Simulation summary

Si (silicon) [Fd-3m], Ti dopant on the Si lattice site at the Shockley partial with 90° between its line and Burgers vector, Burgers vector 1/6⟨112⟩, line along ⟨110⟩, glide plane (111), core structure: glide set, with the double-period reconstruction, one defect per 15.4 Å of line by r2SCAN => shortest bond length of Ti at the dislocation core in the 0 charge state 2.41 Å, Löwdin charge on Ti at the dislocation core in charge state 0 0.73 e, distance from the dislocation core center to the most stable site, q = 0 1.5 Å, percentage excess in Voronoi volume, in the pristine core, at its preferred site in charge state 0 0.8 %